Calculations on the scission of the Si-N bond of Si(OH)3-NH2 (a Si3N4 model cluster) by OH⁻ in aqueous solution (with 4 extra explicit water molecules and 1 M etchant, via an associative route) with LC-ωPBE-D3(BJ)/SMD//B3LYP-D4 (remark: this method missed its lab check; ωB97M-V's Si-N barriers are far below those from measured etch rates) yield a Gibbs energy barrier at 25 °C (largest rise from the reactants or any minimum reached first) of 48.1 kJ/mol and a log10 of the Eyring rate per bond in s⁻¹ (25 °C, 1 mol/L of etchant) of 4.4.

Calculations on the aqueous cleavage of the Ge-Si bond of GeH-Si at a corner of a ten-atom cage cut from silicon and capped with H, as on a (111) face, with Si elsewhere (a cluster model of SiGe) by HF2⁻ (adduct-free direct pathway, 1 M etchant, 3 added explicit waters) with PBE0-D3(BJ)/SMD//B3LYP-D4 (remark: this method missed its lab check) yield a Gibbs energy of the reactant complex relative to the separated reactants (25 °C) of 29.3 kJ/mol, a Gibbs energy of the transition state relative to the separated reactants (Ge-F forms, Ge-Si breaks and H transfer, 25 °C) of 178.1 kJ/mol and a Gibbs energy of the product complex relative to the separated reactants (25 °C) of 70.7 kJ/mol.